Computed values

| Compound | Case | Method | Remark | Result |
|---|---|---|---|---|
| formation of CHC* and C* from CCHC* on the Si/Ti termination of C54-TiSi$_2$(131) (cell axes ordered a < b < c) | - | r2SCAN+rVV10//rev-vdW-DF2 | not checked against measurements; the surface itself rearranges | reaction energy at infinite separation of the adsorbed species 0.60 eV |
| OH-terminated amorphous HfO$_2$ (6.7 OH nm⁻²) | reaction HfI4 → HfI3* + I*, slab cell with a surface area of 1.19 nm² | r2SCAN+rVV10 | not checked against measurements; one patch of a glass that a learned potential made | ΔE, separated reactants → adsorbed products -2.54 eV |
| gaseous RuI3 | name: ruthenium triiodide | ωB97M-V//ωB97X-D3(BJ) | - | Ru 4d AO contribution to the excess-electron MO (optimized anion) 87 %; Ru 5s AO contribution to the excess-electron MO (optimized anion) 9 %; I 5p AO contribution to the excess-electron MO (optimized anion) 4 %; r.m.s. radius of the attached electron's orbital in the geometry-optimised anion 1.2 Å |
| Pca2₁ ZrO$_2$ with In on 3.12% and Nb on 3.12% of the cation sites | σ = 0, Zr$_{30}$InNbO$_{64}$ SQS (one configuration), homogeneous P reversal through P4_2/nmc | LDA | the same calculation in r2SCAN+rVV10 missed its lab check; real films switch at far lower fields | E$_c$ (intrinsic, max. path slope, forward) 10.7 MV/cm; intrinsic coercive field for backward switching, from the steepest slope of the energy path 10.9 MV/cm |
| aqueous cleavage of the Sn-O bond of Sn(OH)3-OIn(OH)2(H2O) (a cluster model of an oxide of In, Ga, Zn or Sn, such as IGZO or ITO) by H3PO4 | 3 added explicit waters, c(etchant) = 1 mol/L, via initial addition of the new group to the metal | ωB97M-V/SMD//B3LYP-D4 | this method missed its lab check; includes the metal's uptake of water; the metal may hold too few waters; forms with a further bridge, which can be much lower, were left out | electronic energy of the product complex relative to the isolated reactants -183.9 kJ/mol |
| neutral Li atom interacting with a neutral Mo atom in vacuum | lowest-energy spin-unrestricted solution found | scalar-relativistic r2SCAN | - | number of unpaired electrons (n$_α$ − n$_β$) at r = 0.1 Å 3; number of unpaired electrons (n$_α$ − n$_β$) at r = 0.125 Å 3; number of unpaired electrons (n$_α$ − n$_β$) at r = 0.15 Å 3; number of unpaired electrons (n$_α$ − n$_β$) at r = 0.2 Å 3; number of unpaired electrons (n$_α$ − n$_β$) at r = 0.25 Å 3; number of unpaired electrons (n$_α$ − n$_β$) at r = 0.3 Å 3 |
| aqueous transformation of the reactants HCl and Al(OH)₂(NHAl(OH)₂(H₂O))(H₂O) into the products Al(OH)₂(NH₂)(H₂O) and AlCl(OH)₂(H₂O) | undissociated molecules at 1 mol/L in pure water, no explicit solvent | PBE0-D3(BJ)/SMD//B3LYP-D4 | checked against only a few measurements | ΔG of reaction (25 °C) -68.8 kJ/mol |
| 1T-PtS$_2$ monolayer, free-standing, with one top-side S point vacancy and one In atom | - | HSE06+rVV10 on r2SCAN+rVV10 geometries | the same calculation in r2SCAN+rVV10 missed its lab check | binding energy at the global-minimum site with respect to the free atom, positive if bound 2.98 eV; energy at the penetration transition state, referenced to the free atom -0.71 eV; energy at the most stable site relative to an adatom on the pristine sheet -1.02 eV; energy change from an adatom on the pristine sheet to the transition state for crossing the sheet 1.26 eV |